First-principles data

## Na2Mn8O9 (I-4m2)
r2SCAN meta-GGA results
epitaxial strain on nickel (001) at the optimal symmetry-conserving lattice match: 0.6 %
smallest commensurate supercell area on Ni(001) with at most 2% strain: 12 Å²
ε_misfit for the best simple lattice match to Ni(001) without symmetry breaking: 0.6 %
strain ε at the optimal simple lattice match with Ni(001): 0.6 %